* BiRuTcO6 in No. 163, transition: Curie: r²SCAN linear response paramagnetic Curie temperature θ_p from linear-response theory -843 K, magnon band width W_mag (linear-response method) 141 meV
* CsNiF4 in No. 123, transition: Néel: r²SCAN linear response paramagnetic Curie temperature θ_p from linear-response theory -176 K, magnon band width W_mag (linear-response method) 103 meV, magnon velocity v_m calculated by the linear-response method 29.1 km/s
* Lu2Fe3Si in No. 194, transition: Néel: PBE linear response paramagnetic Curie temperature θ_p from linear-response theory 678 K, magnon band width W_mag (linear-response method) 453 meV, magnon velocity v_m calculated by the linear-response method 34.4 km/s
* FeRuF6 in No. 14, transition: Néel: r²SCAN linear response paramagnetic Curie temperature θ_p from linear-response theory -395 K
* Ba2CrOsO6 in No. 225, transition: Curie: PBE+U linear response paramagnetic Curie temperature θ_p from linear-response theory -855 K, magnon band width W_mag (linear-response method) 143 meV
* sodium ferrite in No. 152, transition: Néel: r²SCAN linear response paramagnetic Curie temperature θ_p from linear-response theory -1516 K, magnon band width W_mag (linear-response method) 185 meV, magnon velocity v_m calculated by the linear-response method 58.0 km/s
* (H3O)CoBr3 in No. 161, transition: Néel: r²SCAN linear response paramagnetic Curie temperature θ_p from linear-response theory -329 K, magnon band width W_mag (linear-response method) 59 meV, magnon velocity v_m calculated by the linear-response method 26.8 km/s
* KFe2AuTe4 in No. 3: r²SCAN linear response paramagnetic Curie temperature θ_p from linear-response theory -1603 K
* BaMn2As2 in I4/mmm: r²SCAN linear response paramagnetic Curie temperature θ_p from linear-response theory -2406 K
* CsVF3 in P63/mmc, transition: Néel: r²SCAN linear response paramagnetic Curie temperature θ_p from linear-response theory -475 K, magnon band width W_mag (linear-response method) 112 meV, magnon velocity v_m calculated by the linear-response method 46.4 km/s
* Fe3CrO6 in C2, transition: Curie: r²SCAN linear response paramagnetic Curie temperature θ_p from linear-response theory -1207 K
* CsCoO2 in No. 5, transition: Néel: PBE+U linear response paramagnetic Curie temperature θ_p from linear-response theory -1026 K, magnon band width W_mag (linear-response method) 163 meV, magnon velocity v_m calculated by the linear-response method 52.6 km/s
* infinite-layer barium cuprate: r²SCAN linear response paramagnetic Curie temperature θ_p from linear-response theory -328 K
* KNiCoF6 in No. 99: r²SCAN linear response paramagnetic Curie temperature θ_p from linear-response theory -355 K
* NaCrTcO4 in No. 6, transition: Curie: r²SCAN linear response paramagnetic Curie temperature θ_p from linear-response theory -644 K
* NaMoO2 in No. 166: r²SCAN linear response paramagnetic Curie temperature θ_p from linear-response theory -1358 K
* Ba2CrRuO6 in No. 186, transition: Curie: r²SCAN linear response paramagnetic Curie temperature θ_p from linear-response theory -997 K, magnon band width W_mag (linear-response method) 218 meV
* FePd3 in No. 194, transition: Curie: PBE linear response paramagnetic Curie temperature θ_p from linear-response theory 623 K, magnon band width W_mag (linear-response method) 138 meV
* L21 Co2HfSi, transition: Curie: PBE linear response paramagnetic Curie temperature θ_p from linear-response theory 747 K, magnon band width W_mag (linear-response method) 1000 meV
* CuCrF6 in R-3, transition: Curie: LDA linear response paramagnetic Curie temperature θ_p from linear-response theory -440 K, magnon band width W_mag (linear-response method) 309 meV, linear-response spin-wave stiffness constant 1519 meV Å²
* CsMn2N2 in No. 139, transition: Néel: PBE linear response paramagnetic Curie temperature θ_p from linear-response theory -3608 K
* Cs2MnBr5 in No. 123, transition: Néel: r²SCAN linear response paramagnetic Curie temperature θ_p from linear-response theory -192 K, magnon band width W_mag (linear-response method) 26 meV, magnon velocity v_m calculated by the linear-response method 21.1 km/s
* LiMnAs in No. 131: r²SCAN linear response paramagnetic Curie temperature θ_p from linear-response theory -1316 K
* NaCr2O4 in C2/m, transition: Curie: r²SCAN linear response paramagnetic Curie temperature θ_p from linear-response theory 561 K, magnon band width W_mag (linear-response method) 209 meV